Computed values

Within r2SCAN + T-matrix, Ga on C's site in 3C-SiC (space group F-43m) (charge +2, 3 unpaired electrons) (remark: not checked against measurements; the defect's scattering is probably a little low; a weak resonance can come from the cell's size; leaves out scattering by the defect's spin or reorientation) is found to have a resonant phonon-scattering frequency of 4.2 THz.